Calculated properties

[optB88-vdW] ZrV₃Ru₄ [P4/mmm]: net spin moment = 0.25 μB/atom